Within r2SCAN, an O atom (bonded to 3 In and 1 Zn; to 3 In without the defect; 3.64 Å from the defect) at interstitial H (charge +1; as a hydroxyl; nearest metals Zn at 2.6 Å, In at 2.7 Å, In at 2.8 Å, Ga at 3.2 Å and Ga at 3.2 Å) in amorphous InGaZnO4 of low density (5.53 g/cm³) (remark: not checked against measurements; a learned potential made the glass; includes a lasting rearrangement of the glass; without the cell's charged background, about 0.2 eV higher per unit of positive charge; with the core hole its sign may differ) is found to have an initial-state O 1s core-level binding energy shift relative to the O average in the defect-free film of -0.49 eV and an initial-state chemical shift of the O 1s XPS binding energy from the same atom's defect-free value of 0.27 eV.